Computed values

| formula | symmetry | system | theory | remark | result | experimental value |
|---|---|---|---|---|---|---|
| orthorhombic Lu₂ZrO₅ (110) surface | Cmcm, orthorhombic | film thickness 7.6 Å | hybrid DFT (HSE06) | - | computed energy gap 5.11 eV | - |
| orthorhombic Mg₄MnNi₇ | Cmm2, orthorhombic | closely spaced dopants | MS1 | doubtful | degree of spin polarisation around E_F 1.63 %; total magnetization of the cell 8.667 μB | - |
| ilmenite lithium niobate | - | tin atom occupying a lithium lattice site (Sn_Li), 1 of 8 replaced | HLE16 | - | total magnetization of the cell 1.001 μB; highest spin magnetic moment among all atomic sites 0.653 μB | - |
| monoclinic MgHgZn₂Te₂Se₂ | C2, monoclinic | - | PET-OMat-S+D3(BJ) (machine-learned potential) | - | E_form -0.52 eV/atom | - |
| tetragonal Hf₃Ge₂ | P4/mbm, tetragonal | magnesium atom occupying a germanium lattice site (Mg_Ge), 1 of 12 replaced | OFR2 | - | DOS near E_F (about ±0.4 eV) 0.687 states/eV per atom | - |
| tetragonal Ba₃InSe₄Cl | I4/mcm, tetragonal | tin atom occupying an indium lattice site (Sn_In), 1 of 4 replaced | DFT (r2SCAN) | - | computed widest band gap in the vicinity of the Fermi level 1.623 eV; computed gap between the highest occupied and lowest unoccupied levels 0.236 eV | - |
| Ti6MoCo5 | Immm | (001) surface, 18.8 Å film | MACE-MPA-0 (machine-learned potential) | - | specific surface energy 2.07 J m⁻² | - |
| BeCN2 | I-4m2 | (100) surface, 11.8 Å film | hybrid DFT (HSE06) | - | specific surface energy 0.41 J m⁻² | - |
| rhombohedral potassium chromium disulfide | R3m, rhombohedral | lead atom occupying a chromium lattice site (Pb_Cr), 1 of 7 replaced | DFT (PBEsol) | - | computed widest band gap in the vicinity of the Fermi level 0.779 eV; computed gap between the highest occupied and lowest unoccupied levels 0.779 eV | - |
| rhombohedral PtAu₃ (112̄0) surface | R3̄m, rhombohedral | film thickness 7.1 Å | DFT (r2SCAN) | - | average distance from each atom to its closest neighbor 2.749 Å; separation of the film's two opposite outermost atomic planes 5.724 Å; minimum nearest-neighbour distance 2.583 Å | - |
| MgCuP | P4/nmm | (001) surface, 18.3 Å film | DFT (LDA) | - | ionization energy 3.25 eV | - |
| TiSn3S4Te4 | C2 | V substituting for Sn (next to 2 S and 4 Te), 1 in 6 | DFT (r2SCAN) | - | a-axis length 13.15 Å; lattice parameter b 7.881 Å; c 7.332 Å; doped-site bond distance d_avg, averaged over the 6 nearest neighbours 2.603 Å; ΔV_atom/V_atom -1.625 % | - |
| sillimanite (Al2SiO5) | Pnma | - | r2SCAN+rVV10 | - | E_form -3.25 eV/atom | formation enthalpy -619.8 kcal/mol (sillimanite, 298 K) |
| monoclinic CoPt₄Cu₇ | P2/m, monoclinic | - | PBEsol+DMFT | - | largest paramagnetic-state d-shell local moment at long times 1.498 μB; largest instantaneous d-shell magnetic moment 1.837 μB; quasiparticle mass enhancement 2.057 | - |
| orthorhombic GaAlSb₂ | Pmn2₁, orthorhombic | - | DFT (PBEsol) | - | computed energy gap 0.43 eV | - |
| orthorhombic Sr₄HfTiO₈ | Cmmm, orthorhombic | - | hybrid DFT (HSE06) | - | mean interatomic distance between hafnium and its 6 nearest neighbouring atoms 2.049 Å | - |
| BiSb3S2Te4 | Pm | sheet, 1 layer | HSE06+D3 | doubtful | E_vac − E_CBM 4.16 eV | - |
| tetragonal SrAuZn₂Sn (100) surface | I4mm, tetragonal | film thickness 8.9 Å | hybrid DFT (HSE06) | doubtful | DOS near E_F (about ±0.2 eV) 0.249 states/eV per atom | - |
| triclinic CdGe₂O₅ (100) surface | P1̄, triclinic | film thickness 9.7 Å | SOGGA | doubtful: it includes the strain energy of another functional's geometry | specific surface energy 1.13 J m⁻² | - |
| Nb4N5 | I4/m | - | DFT (r2SCAN) | - | E_form -1.23 eV/atom | - |
| FeCo3B4 | Pm | - | DFT (PBEsol) | - | bulk modulus K 325 GPa | - |
| orthorhombic RhPt₃In (001) surface | Cmcm, orthorhombic | film thickness 5.9 Å | rev-vdW-DF2 | doubtful | DOS near E_F (about ±0.2 eV) 1.211 states/eV per atom | - |
| gamma-H4NBr | P4/nmm | - | HSE06+D3 | - | elastic modulus C44 8.30 GPa; ν_VRH 0.238 | - |
| tetragonal Sr₃Ag₂Fe₂O₅S₂ | I4/mmm, tetragonal | neutral vacancy on the iron sublattice (V_Fe), 28-atom host supercell | SOGGA | not the ground state | DOS near E_F (about ±0.4 eV) 0.285 states/eV per atom; degree of spin polarisation around E_F -23.91 %; total magnetization of the cell 11.37 μB; highest spin magnetic moment among all atomic sites 3.308 μB | - |
| hexagonal rubidium nickel tribromide (112̄0) surface | P6₃/mmc, hexagonal | film thickness 7.2 Å | r2SCAN+rVV10 | not the ground state | highest spin magnetic moment among all atomic sites 1.555 μB | - |
| cubic Fr₂TaCl₆ | Fm3̄m, cubic | bromine atom occupying a chlorine lattice site (Br_Cl), 1 of 24 replaced | PET-MAD-S 1.6 (machine-learned potential) | - | substitutional energy 0.46 eV | - |
| tetragonal TaW₆Mo | P4/mmm, tetragonal | hafnium atom occupying a tantalum lattice site (Hf_Ta), 1 of 4 replaced | hybrid DFT (HSE06) | - | DOS near E_F (about ±0.4 eV) 0.312 states/eV per atom | - |
| monoclinic FeCu₃Sb₄Te₄ | Pm, monoclinic | - | HISS | not the ground state | magnetic moment 0.25 μB per atom | - |
| WRhPt | Imm2 | (100) surface, 5.5 Å film | r2SCAN+SOC | - | work function φ 4.67 eV | - |
| tetragonal IrPd₃ (100) surface | I4/mmm, tetragonal | film thickness 7.8 Å | hybrid DFT (HSE06) | - | DOS near E_F (about ±0.2 eV) 0.781 states/eV per atom | - |
| monoclinic YPdGe₂ | P2₁/m, monoclinic | - | DFT (r2SCAN) | - | minimum nearest-neighbour distance 2.414 Å | - |
| tetragonal TiMoN (110) surface | I4₁md, tetragonal | film thickness 4.4 Å | DFT (r2SCAN) | - | DOS near E_F (about ±0.2 eV) 0.887 states/eV per atom | - |